First-principles data

| compound | symmetry | case | theory | remark | result |
|---|---|---|---|---|---|
| (101)-oriented α-cristobalite SiO2 with a single-silanol surface concentration of 4.9 × 10¹⁴ cm⁻² | - | Mn atom (in HMnS; bonded to S, and to 2 O of the surface) of the adsorbed product of the step O-Mn(EtCp)* + H2S → O-Mn(SH)* + EtCpH (earlier: Mn(EtCp)2 binds at O-H and loses EtCp as EtCpH), surface coverage 0.61 nm⁻² | r²SCAN on r²SCAN+rVV10 geometries | the product may have lower forms | Bader effective charge of manganese in the ground state 1.40 e; ground-state μ_spin(Mn) 4.29 μB |
| MoSi2 | I4/mmm | Mn migration by the vacancy mechanism, on Mo's site, paired with a vacancy of Mo | r2SCAN | - | Bader charge on Mn in the most stable configuration 0.09 e; μ(Mn) in the lowest-energy state 0 μB; ΔV_rel (ground state) -8.8 Å3; minimum Mn-Si distance in the ground state 2.54 Å; minimum Mn-Mo distance in the ground state 3.17 Å |